Computed values

r2SCAN on r2SCAN+rVV10 geometries predicts that one Kr atom in non-crystalline Y2Si2O7 (at one cell's bottleneck, in a ring of 4 Y, 3 Si and 7 O atoms, centred 0.24 Å from the nearest atom of the undisturbed glass, closest contact Kr to O 2.57 Å) (remark: not checked against measurements; a learned potential made the glass; bonds of the glass change; a lower path may be missing) has a permeation barrier (highest point on the lowest-barrier path through the glass, relative to the free gas) of 4.89 eV and an Ea for diffusion (highest transition state on the easiest route through the glass vs. the most stable site) of 3.94 eV.
hybrid DFT (HSE06) predicts that a regular Si-Si bond with added 2 H near the interface of SiO2 on Si0.75Ge0.25(001) strained to Si (1.5 Å into the Si0.75Ge0.25 from interface 1) (remark: one site in one model; not checked against measurements) has a passivation energy gain relative to 2 free H atoms (positive = bound), for charge +2 both with and without the added atoms of 4.18 eV.
rev-vdW-DF2 gives CH3CH(CH3)OH adsorbate on Ru(0001) predosed with 1.3 dmbd per square nanometre (1.59 nm² cell, dmbd: 2,3-dimethylbutadiene) a Bader charge on the adsorbate (net) of -0.01 e, an adsorbate-induced work function change of -0.32 eV and an ω_max of the adsorbate (harmonic) of 3505 1/cm.
HSE06-D3(BJ)//r2SCAN+rVV10 predicts that the etch step Br2(g) → Br (on 1 C and 1 Si) + Br (on 1 Si) (Br2 breaking its Br-Br bond) on bare 4H polytype SiC(11-20) (A = 1.07 nm² per surface cell) (remark: not checked against measurements) has a binding energy of the reactant on the surface before reaction (negative if bound) of -1.40 eV, a reaction energy from the separated reactants to the product of -2.35 eV and an E(lowest product found) − E(separated reactants) for the same dissociation (product bonding may differ from the equation) of -3.40 eV.
r2SCAN molecular dynamics gives the recoil ejection of O from the surface of a-HfO2 with an areal OH density of 6.7 nm⁻² (single recoil event of 12.65 eV, O knocked outward at 0° to the surface normal, starting 3.17 Å below the highest atom, 3 O-Hf bonds to the substrate, 1.19 nm² supercell at 0 K) (remark: a learned potential made the glass) a normal component of the O kinetic energy after 4.44 fs of 11.32 eV, a normal component of the O kinetic energy after 9.31 fs of 8.52 eV, a normal component of the O kinetic energy after 14.03 fs of 6.19 eV, a normal component of the O kinetic energy after 20.72 fs of 4.46 eV, a normal component of the O kinetic energy after 28.37 fs of 3.52 eV and a normal component of the O kinetic energy after 35.28 fs of 3.11 eV.
DFT (r2SCAN) predicts that an O atom (bonded to 2 In and 1 Ga; to 2 In, 1 Ga and 1 Zn without the defect; 2.37 Å from the defect) at an O vacancy (charge +2; the missing O was bonded to 2 In and 1 Zn; nearest metals Zn at 2.2 Å, In at 2.3 Å, In at 2.4 Å, Zn at 2.7 Å and In at 3.0 Å) in amorphous In-Ga-Zn oxide (In:Ga:Zn = 3:1:2) (remark: not checked against measurements; a learned potential made the glass; includes a lasting rearrangement of the glass; without the cell's charged background, about 0.2 eV higher per unit of positive charge; with the core hole its sign may differ) has an initial-state ΔBE(O 1s) vs. the O mean in the defect-free film of 0.45 eV and an O 1s binding energy shift in the initial-state approximation, relative to the same atom without the defect of 0.35 eV.
harmonic transition-state theory on optB88-vdW//rev-vdW-DF2 predicts that H2O2* → 2 OH* on Cp-precovered Rh(111) (1.9 Cp/nm²) (lateral cell area: 1.57 nm²) (remark: the same calculation in rev-vdW-DF2 missed its lab check on clean surfaces' barriers; any barrier to entering the layer is left out) has a log10 of the probability of reaction per impinging gas molecule at 300 °C, provided the layer does not block it of 0.0.
PBEsol ΔSCF on HSE06 geometries gives an O atom (bonded to 2 Si at 1.63 to 1.98 Å and 1 Hf at 2.16 Å; 2.5 Å from the defect's centre; 0.7 Å into the amorphous SiO2 from the interface) at interstitial H (charge -1; 3.1 Å into the amorphous SiO2 from the interface) in a stack of m-HfO2(001) on a-SiO2 (remark: atoms' shifts narrowly missed their lab check; one small model of the interface) a ΔBE (O 1s, same atom, with defect minus without) of 0.47 eV, an initial-state part of the defect-induced O 1s BE shift (same atom, with vs. without the defect) of 0.40 eV and a final-state (screening) contribution to the O 1s binding energy shift relative to the same atom in the defect-free structure of 0.07 eV.
HSE06 ΔSCF on r2SCAN+rVV10 geometries predicts that an F atom (in a molecule with no bond to the surface; bonded to H; accepting 2 H bonds from O, donating an H bond to O) of intact adsorbed HF on surface-hydroxylated (0001) α-Al2O3 (areal density of bridging OH = 15.3 nm⁻²) (adsorption density 0.73 nm⁻²) (remark: not checked against measurements) has a F 1s BE shift (reference: F attached to H in HF vapor) of -4.64 eV.
hybrid DFT (HSE06) predicts that a dangling bond on Si bonded to two C and one O, near the interface between SiO2 and the underlying 3C-SiC(001) (0.8 Å into the 3C-SiC from interface 1, total charge +1, reaction: Si-H + H in a bond of the channel → bare Si + H2) (remark: one path at one site in one model; the bonds that change differ from those named; an end point may not be fully relaxed; this method missed its lab check) has an energy of the initial state relative to the neutral dangling bond alone, H2 in the gas and a hole at the valence edge of 3C-SiC of -1.85 eV and an energy of the final state relative to the neutral dangling bond alone, H2 in the gas and a hole at the valence edge of 3C-SiC of -1.65 eV.
rev-vdW-DF2 gives a 6-atom titanium nucleus on the clean GaN(10-10) surface (lowest total energy among the structures sampled, no cluster-surface reaction) (remark: the same calculation in r2SCAN+rVV10 missed its lab check; the intact adatom is only metastable; a larger cell may hold a lower, longer shape; rests on an intact structure that is metastable against reacting with the surface) an energy released per atom when isolated adatoms aggregate into the cluster (positive if exothermic) of -0.05 eV and a reaction energy for cluster(N) → cluster(N−1) + isolated adatom, all adsorbed of 0.08 eV.
DFT (PBEsol) predicts that a 5-atom indium nucleus on the clean GaAs(110) surface (lowest total energy among the structures sampled, no cluster-surface reaction) (remark: the same calculation in r2SCAN+rVV10 missed its lab check; a larger cell may hold a lower, longer shape) has an energy released per atom when isolated adatoms aggregate into the cluster (positive if exothermic) of 0.37 eV, a reaction energy for cluster(N) → cluster(N−1) + isolated adatom, all adsorbed of 0.54 eV, a binding energy per atom relative to free atoms (positive = bound) of 2.44 eV and a reaction energy for dissociation into adsorbed fragments of 3 and 2 atoms of 0.65 eV.